First-principles data

[r2SCAN] Ca-Sc-Sn compound CaScSn₂ (Amm2): mean atomic volume = 26.6 Å³ per atom
[r2SCAN] HfNbSnC (hafnium niobium tin carbide) (P3̄m1): mean atomic volume = 16.6 Å³ per atom